Calculated properties

Crystal, System, Functional, Remark, Result
interstitial F at the Σ5 (310)[001] symmetric tilt grain boundary in fluorite CoSi2, one solute atom per 0.89 nm², DFT (r2SCAN), not checked against measurements; the fracture surfaces are metastable; the host has moments that may be an artifact, "free-surface segregation energy from its most stable form, which pushes one Co off its site into an interstice, in bulk CoSi2 (negative if bound) (solute left where the cleavage finds it) -3.71 eV"
F interstitial at the coincidence-site interface between Si-terminated CoSi2(111) and N-terminated WC-type TaN(0001), "one solute atom per 0.86 nm², matched at 7:12 surface cells, rotated by 10.9°, TaN strained by -2.2% and -2.2%", DFT (r2SCAN), "not checked against measurements; an idealized interface, with no sites tried inside the TaN; a lower structure may exist; the clean interface may be only metastable; the fracture surfaces are metastable; the conductor would break within itself first", "free-surface segregation energy from its most stable form, which pushes one Co off its site into an interstice, in bulk CoSi2 (negative if bound) (solute on the TaN fracture surface) -4.76 eV"